Simulation summary

formula  symmetry  system  functional  remark  result
NH<sub>2</sub>/H-terminated Si(100)-(2×1) (one of each per dimer, all NH<sub>2</sub> on the same side of the dimer row)  -  reaction N-H* + AlMe3 → N-AlMe2* + CH4 (first ligand exchange), lateral cell size 1.18 nm²  r2SCAN+rVV10  its k-points omit Γ, so the gap may be too wide  ε<sub>HOMO</sub> of the starting slab relative to the vacuum level -4.53 eV; slab ε<sub>LUMO</sub> referenced to the vacuum level (before reaction) -3.01 eV; E<sub>HOMO</sub> (slab, vs. vacuum, after reaction, any gas product removed) -4.28 eV
cubic Y2O3  Ia-3  vacancy of Y, charge -3, on the Y site with 6 O at 2.28 Å, atom: Y with 6 O at 2.14 to 2.42 Å, 3.5 Å from the defect  HSE06 ΔSCF on r2SCAN geometries  such values missed their lab check, which had only other elements  Y 3d core-level shift relative to the same site in the perfect crystal -1.06 eV; Y 3d core-level shift with respect to the site-averaged pristine bulk value -1.09 eV
interstitial O at the 180° domain wall on (010) in polar orthorhombic (Pca21) Hf0.5Zr0.5O2  -  opposite sign of tetragonal distortion in the two domains, no polar-layer offset, local Pbca structure, cations layered along [001], defect of charge -2 at fractional coordinates (0.5, 0, 1) of the paraelectric parent, wall area 53 Å² per defect, oxygen crosses the cation plane as the wall moves  r2SCAN on r2SCAN+rVV10 geometries  not checked against measurements; the defect partly reverses its neighbours; the defect changes its form as the wall passes; a layer can be half reversed, so the wall's places are only nominal; the extra O can hold its layer partly reversed; a lower path may be missing; uncorrected for its images' field, which can attract the wall  highest overall energy barrier for domain-wall motion past the defect in the easier direction 0.976 eV; overall migration barrier of the domain wall past the defect in the harder direction 0.989 eV
cyclo[C(CCH<sub>2</sub>)CCHCHCH]* → cyclo[C(CCH)CCHCHCH]* + H* on Ni/Si-terminated NiSi(111)  -  -  rev-vdW-DF2  not checked against measurements  ΔE<sub>rxn</sub> (species adsorbed separately) -0.30 eV
lone Ir atom adsorbed on Cu(100) with both in-plane lattice constants expanded by 1.5%  -  -  transition-state theory on RPBE with r2SCAN+rVV10's prefactor  not checked against measurements; the prefactor is assumed, and may be tenfold off  k<sub>ex</sub> per path, adatom ↔ surface atom (T = 25 °C) 100000 s⁻¹; k<sub>ex</sub> per path, adatom ↔ surface atom (T = 100 °C) 3.2e+06 s⁻¹; k<sub>ex</sub> per path, adatom ↔ surface atom (T = 250 °C) 1.7e+08 s⁻¹; k<sub>ex</sub> per path, adatom ↔ surface atom (T = 400 °C) 1.5e+09 s⁻¹
tetragonal VF<sub>2</sub>  No. 136  -  optB88-vdW//rev-vdW-DF2  not checked against measurements; has imaginary modes; open d shells are described poorly without a U  ΔE<sub>f</sub> -2.69 eV/atom
Zr(cyclo[C(CH2)CHCHCHCH]) adsorbed on Si-terminated ZrSi2(021) (axes c < a < b)  -  -  optB88-vdW//rev-vdW-DF2  the same calculation in rev-vdW-DF2 missed its lab check  formation energy w.r.t. Zr(s) + CH<sub>4</sub>(g) + H<sub>2</sub>(g) 3.59 eV
yttrium- and tantalum-codoped Hf<sub>0.5</sub>Zr<sub>0.5</sub>O<sub>2</sub>, space group Pbcn (No. 60), cation-site fractions 6.25% Y and 6.25% Ta  -  zero stress, one Hf<sub>14</sub>Zr<sub>14</sub>Y<sub>2</sub>Ta<sub>2</sub>O<sub>64</sub> special quasirandom structure (SQS)  r2SCAN+rVV10  -  average QTAIM atomic charge of Y 2.26 e; average QTAIM atomic charge of Hf 2.73 e; average QTAIM atomic charge of Zr 2.70 e; average QTAIM atomic charge of Ta 3.05 e; average QTAIM atomic charge of O -1.36 e
gaseous Nb(NMe2)2  -  name: bis(dimethylamido)niobium  ωB97X-D3(BJ)  -  Hirshfeld partial charge on niobium 0.32 e; q<sub>Hirshfeld</sub> per NMe2 ligand -0.16 e; Nb Hirshfeld spin population 2.79; Hirshfeld spin population ρ<sub>s</sub> of each NMe₂ ligand 0.11
TiCl4 adsorbed on TiN(111), with a full layer of O in the places of the next N, and H on one O in three  -  coverage 1.08 per nm², intact  rev-vdW-DF2  an idealized termination  shortest Ti-O bond length between adsorbate and surface 1.91 Å
gaseous TaCl(NH2)  -  name: amidochlorotantalum  PBE0-D3(BJ)//ωB97X-D3(BJ)  a ground state's spin is unsure  electronic energy of the quartet relative to the doublet -0.13 eV
gamma-TiAl  P4/mmm  r2SCAN structure  PBEsol + Boltzmann transport with a constant relaxation time  the same calculation in r2SCAN missed its lab check on Hall coefficients for a constant mean free path; a component's sign depends on the scattering that is assumed  ordinary Hall coefficient R<sub>0</sub> at 295 K in a weak field parallel to a (negative for electron-like carriers) -1.34 ×10⁻¹⁰ m³/C; initial slope dρ_H/dB of the ordinary Hall resistivity at 295 K for B ∥ c (negative if electron-like) -0.496 ×10⁻¹⁰ m³/C; 295 K ordinary Hall coeff. (low field, avg. over directions, − for electrons, + for holes) -1.06 ×10⁻¹⁰ m³/C